DFT results

Compound & Symmetry & System & Functional & Remark & Result \\
\hline
Hf1 Ru4 Si4 Sr1 & C2/m & (010) plane strained biaxially by +1.6%, remaining dimensions unchanged & DFT-PBEsol & - & mean density of states in a window of roughly ±0.2 eV centred on E$_F$ 0.497 states/eV per atom; strain energy E$_s$ 8.803 meV atom⁻¹; mean in-plane stress σ$_∥$ (positive = tensile) 5.384 GPa \\
Cd1 Mg1 O6 Ti2 & R3 & uniaxial [1-100] strain of +2.4% & DFT-PBE & doubtful & average electron effective mass 2.56 m0 \\
Al1 As4 Ga3 In1 P1 & Cm & - & DFT-r2SCAN & - & heat of formation -0.48 eV/atom \\
Fe1 Ni1 Te2 & P-3m1 & -3.6% isotropic strain within the (11-20) plane & DFT-PBEsol & - & cell volume per atom 16.4 Å³ per atom \\
Cd1 Mo1 O6 Te1 & - & sheet, uniaxial strain ε$_{yy}$ = -3%, y in-plane and ⊥ shortest lattice vector & PBE0@PBE & - & calculated electronic band gap 5.32 eV \\
Al3B5N6P2 & P3m1 & - & r²SCAN+rVV10 & - & cell volume per atom 13.1 Å³ per atom \\
Al1 N1 O4 & P3$_1$21 & - & DFT-r2SCAN & - & average electron effective mass 0.58 m0 \\
O8 Si2 Sn1 Zr1 & Immm & -4.5% isotropic strain within the (001) plane & rigid-ion Morse (force field) & - & cell volume per atom 9.6 Å³ per atom \\
Pb4 Se5 Sn1 & I4/mmm & uniaxial [001] strain of +0.8% & WC & - & calculated direct band gap 0.169 eV \\
Co1 Hf1 Ni1 Si2 & I-4m2 & uniaxial [001] strain of -1.5% & DFT-PBE & - & calculated electronic band gap 0.00 eV \\
N6 Nb2 Ti3 Zr1 & P3m1 & under 4 GPa & DFT-r2SCAN & - & calculated electronic band gap 0.00 eV \\
TaNb4N5 & Cm & -2% uniaxial strain along [001] & DFT-PBE & - & mean density of states in a window of roughly ±0.2 eV centred on E$_F$ 0.106 states/eV per atom \\